Ir₅TiMg₂B₂ (space group P4/mbm) / DFT-r2SCAN / Ti 3d partial density of states at the Fermi level per eV per Ti atom: 0.31 / Ir 5d partial density of states at the Fermi level per eV per Ir atom: 0.19 / B 2p partial density of states at the Fermi level per eV per B atom: 0.15
Ba₄La₄Cu₄O₁₈B₃ (space group Pmm2) / r²SCAN+U / Ba 5d partial density of states at the Fermi level per eV per Ba atom: 0.001 / La 5d partial density of states at the Fermi level per eV per La atom: 0.005 / La 4f partial density of states at the Fermi level per eV per La atom: 0.004 / Cu 3d partial density of states at the Fermi level per eV per Cu atom: 0.34 / B 2p partial density of states at the Fermi level per eV per B atom: 0.00 / O 2p partial density of states at the Fermi level per eV per O atom: 0.029
Au₄LaGe₂ (space group Cmmm) / DFT-r2SCAN / La 5d partial density of states at the Fermi level per eV per La atom: 0.41 / La 4f partial density of states at the Fermi level per eV per La atom: 0.11 / Au 5d partial density of states at the Fermi level per eV per Au atom: 0.077 / Ge 4s partial density of states at the Fermi level per eV per Ge atom: 0.062 / Ge 4p partial density of states at the Fermi level per eV per Ge atom: 0.26
MnLaOSe₂ (space group C2/m) / DFT-r2SCAN / La 5d partial density of states at the Fermi level per eV per La atom: 0.059 / La 4f partial density of states at the Fermi level per eV per La atom: 0.029 / Mn 3d partial density of states at the Fermi level per eV per Mn atom: 0.44 / O 2p partial density of states at the Fermi level per eV per O atom: 0.15 / Se 4p partial density of states at the Fermi level per eV per Se atom: 0.28